Computed values

crystal, symmetry, case, theory, remark, result
Sb-substituted polar orthorhombic ZrO₂ with Sb on 12.5% of cation sites and 3.12% of the O sites vacant to compensate it, -, "relaxed lattice parameters and positions (zero stress), one Zr₂₈Sb₄O₆₂ SQS, no configurational averaging", HSE06, not checked against measurements, one third of the trace of the optical dielectric tensor 4.82
Ir_W defect in a free-standing 2H-WSe₂ monolayer, -, -, r2SCAN+rVV10, such values missed their lab check, (+2/+1) double donor level above the valence band -0.44 eV; (+2/+1) double donor level below the conduction band 2.14 eV; CTL (+2/+1) w.r.t. vacuum -5.78 eV; (+1/0) donor level above the valence band 0.58 eV; (+1/0) donor level below the conduction band 1.12 eV; CTL (+1/0) w.r.t. vacuum -4.76 eV
In at the coincidence interface of Cu(111) with O-terminated α-quartz SiO2(0001), -, "one solute atom per 0.66 nm², matched at 4:1 surface cells, rotated by 0°, SiO2 strained by 2.8% and 2.8%", PBEsol, "the same calculation in r2SCAN missed its lab check; an idealized interface, with no sites tried inside the SiO2; the conductor would break within itself first; the bare oxygen-rich face may have a lower form", "effect of solute on work of separation, per solute atom, Rice-Wang (positive = cohesion-enhancing, negative = embrittling), Cu-side fracture surface carrying the solute -0.54 eV"
"aqueous cleavage of the Si-O bond of Si(CH3)-O at a corner of the cage Si4O6, whose other corners bear H (a cluster model of a low-k organosilicate) by HF2⁻", -, "with 3 extra explicit water molecules and 1 M etchant, via an associative route", ωB97M-V/SMD//B3LYP-D4, this method missed its lab check, "relative electronic energy of the pre-reactive complex (separated reactants set to zero) -27.6 kJ/mol; electronic energy of TS1 (Si–F bond formation) relative to the isolated reactants -18.8 kJ/mol; relative electronic energy of the adduct intermediate (separated reactants set to zero) -35.1 kJ/mol; ΔE_el(TS2, Si–O cleavage + 2 H transfers) vs. separated reactants -23.4 kJ/mol; electronic energy ΔE of the product complex referenced to the free reactants -101.4 kJ/mol"
the gas-phase dissociation SiOFBr⁻ → SiOBr⁻ + F, -, -, ωB97M-V//ωB97X-D3(BJ), not checked against measurements, dissociation energy at 0 K 4.45 eV
the reaction SiCl2I2* → SiCl2I* + I* on Co/Si-terminated CoSi(100), -, -, r2SCAN+rVV10//rev-vdW-DF2, "not checked against measurements; an adsorbed state has a lower form, perhaps behind a barrier; the slab's lower magnetic state isn't used", ΔE of reaction with adsorbates at infinite separation -1.55 eV
a-Al₂O₃ (7.2 OH/nm²), -, "FC6H4NH2 adsorbed, surface cell area 1.11 nm²", r2SCAN+rVV10, not checked against measurements; one patch of a glass that a learned potential made; the slab has a lower form, molecular adsorption energy (negative if bound) -1.45 eV
AgNbO₃ with the defect pyrochlore structure, -, "cell and ions fully relaxed at 0 GPa, P1", r2SCAN+rVV10, not checked against measurements; functionals give different forms of the defect-pyrochlore cell; the defect-pyrochlore cell's phonons weren't tested, shortest cell length 9.758 Å; second-longest unit-cell edge 10.789 Å; largest lattice constant 10.832 Å; V_cell/Z 71.15 Å^3; maximum displacement from an ideal lattice site 0.67 Å
gaseous NiCl(OH), -, name: chloro(hydroxo)nickel, ωB97M-V//ωB97X-D3(BJ), -, positive-ion energy change on relaxing from the neutral's geometry -0.05 eV; energy change of the anion on relaxation from the neutral geometry -0.22 eV
O vacancy close to the GaN(1-100)/SiO₂ interface, -, "d = 3.5 Å from interface 2 into a-SiO₂, local coordination 2 × Si", HSE06, one site in one model; this method missed its lab check; includes rebonding, "offset ΔQ of the potential energy minima in the configuration coordinate diagram, +2/0 17.5 amu^½ Å"
amorphous indium gallium zinc oxide with an atomic ratio of In:Ga:Zn = 1:3:6, -, "O atom (bonded to 1 Ga and 2 Zn at 1.81 to 1.97 Å), undefected host, quenched structure no. 3", r2SCAN with semicore states, such values missed their lab check; a learned potential made the glass, NQCC C_Q for ¹⁷O 5.37 MHz
the gas-phase ion-pair formation e⁻ + Si(OMe)3(O2CH) → Si(OMe)3⁺ + O2CH⁻ + e⁻, -, -, B2GP-PLYP-D3(BJ)//ωB97X-D3(BJ), not checked against measurements, thermodynamic energy threshold E_thr at 0 K 7.99 eV
indium arsenide, No. 216, "intrinsic stacking fault on (111), stretched by 3% perpendicular to the plane, with the work term for that constant stress included, periodic images 51 Å apart", TASK on r2SCAN geometries, not checked against measurements; a shift away from the gap comes only from the repetition, computed decrease in band gap -0.006 eV; ΔE_VBM (E_VBM minus that of the perfect crystal) 0.005 eV; CBM shift relative to the perfect crystal 0.011 eV
polar dissociation of an isolated ZrH₃Cl molecule to ZrH₂Cl⁺ and H⁻ by electron impact, -, -, PBE0-D3(BJ)//ωB97X-D3(BJ), not checked against measurements, thermodynamic energy threshold E_thr at 0 K 9.82 eV
gaseous MgClI, -, name: chloroiodomagnesium, ωB97M-V//ωB97X-D3(BJ), not checked against measurements, IE_ad 9.62 eV; vertical first electron affinity 0.47 eV; electron affinity E(optimized neutral) − E(optimized anion) 1.09 eV; anion VDE 1.80 eV
the gas-phase dissociation GaF2I → GaFI + F, -, -, PBE0-D3(BJ)//ωB97X-D3(BJ), not checked against measurements, bond cleavage energy at 0 K 4.90 eV
Pt(OH)₂⁺ + O dissociation pathway of isolated PtO(OH)₂⁺, -, -, ωB97M-V//ωB97X-D3(BJ), not checked against measurements; a ground state's spin is unsure, dissociation energy at 0 K 3.00 eV
"titanium-doped tetragonal-phase HfO₂ (P42/nmc), doping level 6.25% of cation sites", -, "in-plane lattice fixed to the polar phase's (001) plane at -2% biaxial strain, most stable orientation of this phase, one Hf₃₀Ti₂O₆₄ special quasirandom structure", HSE06 on r2SCAN+rVV10 geometries, "not checked against measurements; the tetragonal cell is distorted, and is tetragonal only on average", computed electronic band gap (counting any defect levels) 5.2 eV
bare (110) face of tungsten, -, "reaction MoF6 → MoF5* + F* at a full inhibitor layer of butanethiol (bound by BuSH → C4H9* + S* + ½ H2; 2.7 per nm²), cell footprint 1.48 nm², gas pressure set to 10 Pa", transition-state theory on rev-vdW-DF2//r2SCAN+rVV10, "not checked against measurements; a higher saddle may lie on the way; an unconfirmed saddle; its electronic state is in doubt; the inhibitors move aside, over an unknown barrier; the product can fall back, so it assumes a further step that takes 1 s; with estimated vibrations", "log10 of the site-normalized net reaction rate in s⁻¹ at 250 °C, with competing channels neglected 3.4; log10 of the site-normalized net reaction rate in s⁻¹ at 400 °C, with competing channels neglected 1.5; log10 of the site-normalized net reaction rate in s⁻¹ at 550 °C, with competing channels neglected -1.0"
gas-phase dissociative ionization e⁻ + ZnMeEt → ZnMe + C2H5⁺ + 2 e⁻, -, -, ωB97M-V//ωB97X-D3(BJ), not checked against measurements, thermodynamic energy threshold E_thr at 0 K 10.88 eV
dissociation of adsorbed MoOI₂ into adsorbed MoOI and I on Mo(111), -, -, RPBE//rev-vdW-DF2, this method puts whole depositions too far uphill; a bond is so stretched that an adsorbate may be little more than its pieces, ΔE of reaction with adsorbates at infinite separation -0.42 eV
amorphous Si3N4 with 4.3 NH2 and 4.3 NH per nm², -, "F atom (bonded to Cl; accepting an H bond from N; one of 3 alike) of intact adsorbed ClF3, coverage 0.86 per nm²", PBEsol ΔSCF on r2SCAN+rVV10 geometries, "its lab check passed, but had no case like this; one small patch, and a learned potential made the glass; the surface is metastable, as it has a lower form; at best metastable, as a reacted form is lower; less sure, as electrons probably drifted into a level that the hole pulls down", fluorine 1s ionisation energy referred to the adsorbate-free surface's vacuum level after calibration against a single measured line 688.33 eV
"polar orthorhombic (Pca21) HfO2 with Al on 12.5% of the cation sites and compensating vacancies on 3.12% of the O sites, with the dopants filling adjacent cation planes in turn, normal to the polar phase's c axis", -, "stress-free, Hf28Al4O62 cell, uniform polarization reversal with the polar and spacer layers swapping roles", PBEsol, not checked against measurements, polarization switching barrier 48.4 meV per formula unit; end-point energy difference of the switching path (final minus initial) at fixed dopant arrangement 36.5 meV per formula unit; P_sp (half the switching charge along c) 37.2 μC/cm2
aqueous-phase oxidation of SiH₂(OH)-Si(OH)₃ (a model cluster for silicon) by HO₂⁻ at the Si-Si bond, -, "pathway other than the lowest located, oxidation via two or more elementary steps, 3 additional waters treated explicitly, 1 molar etchant", ωB97M-V/C-PCM//B3LYP-D4, this method missed its lab check, Gibbs free energy of activation ΔG‡ at 25 °C for the greatest climb from the reactants or any previously reached minimum 42.7 kJ/mol